Ga4ScAl3O12 (No. 1) / GGA-PBEsol / calculated electronic band gap: 3.12 eV
GaAl5AsP5 (No. 25) / GGA-PBE / calculated electronic band gap: 1.45 eV
(11-20) MgZn4SSe4 surface (No. 160), 4.0 Å thick layer / HSE / calculated electronic band gap: 3.52 eV
TaAs (No. 109) / GGA-PBEsol / calculated electronic band gap: 0.00 eV